DFT results

With r2SCAN+U, we obtain for CaMnSbO6 in P-31c a mean phonon frequency (Ca) of 187 cm-1, a mean phonon frequency (Mn) of 290 cm-1, a mean phonon frequency (Sb) of 182 cm-1 and a mean phonon frequency (O) of 429 cm-1.
With DFT (r2SCAN), we obtain for YIn(AsO4)2 in I-4m2 a mean phonon frequency (Y) of 207 cm-1, a mean phonon frequency (In) of 148 cm-1, a mean phonon frequency (As) of 336 cm-1 and a mean phonon frequency (O) of 458 cm-1.
Calculations on CrTi2S6 in C2/m with r2SCAN+rVV10 yield a mean phonon frequency (Cr) of 205 cm-1, a mean phonon frequency (Ti) of 205 cm-1 and a mean phonon frequency (S) of 253 cm-1.
Calculations on Ni(ClO4)2 in R-3 with r2SCAN+rVV10 yield a mean phonon frequency (Ni) of 208 cm-1, a mean phonon frequency (Cl) of 659 cm-1 and a mean phonon frequency (O) of 504 cm-1.
Calculations on Ca3GeSe4 in Pmm2 with r2SCAN+rVV10 yield a mean phonon frequency (Ca) of 181 cm-1, a mean phonon frequency (Ge) of 101 cm-1 and a mean phonon frequency (Se) of 126 cm-1.
Calculations on Pb2O3 in P2_1/c with DFT (r2SCAN) yield a mean phonon frequency (Pb) of 104 cm-1 and a mean phonon frequency (O) of 346 cm-1.
With r2SCAN+U, we obtain for CsMnF4·2H2O in C2/c a mean phonon frequency (Cs) of 58 cm-1, a mean phonon frequency (Mn) of 291 cm-1, a mean phonon frequency (O) of 394 cm-1, a mean phonon frequency (H) of 1699 cm-1 and a mean phonon frequency (F) of 267 cm-1.
Calculations on CaC2-III in C2/m with DFT (r2SCAN) yield a mean phonon frequency (Ca) of 188 cm-1 and a mean phonon frequency (C) of 536 cm-1.